Simulation summary

DFT-r2SCAN predicts that a substitutional Au impurity at the Ag site in Zr₅AgSn₃ (P6₃/mcm) (1 in 4) has a density of electronic states g(E) within roughly 0.4 eV on either side of the Fermi level of 0.693 states/eV per atom. HSE06+D3(BJ) gives a substitutional Bi impurity at the Te site in Pt₃TeSSe₄ (P3m1) (1 in 4) a density of electronic states g(E) within roughly 0.4 eV on either side of the Fermi level of 0.134 states/eV per atom. HSEsol predicts that a substitutional Fe impurity at the Ge site in Hf₂Ge (I4/mcm) (1 in 8) has a density of electronic states g(E) within roughly 0.4 eV on either side of the Fermi level of 0.567 states/eV per atom. DFT-PBEsol predicts that ordered In₀.₆Ga₀.₄Te (C2/m) has a density of electronic states g(E) within roughly 0.4 eV on either side of the Fermi level of 0.416 states/eV per atom.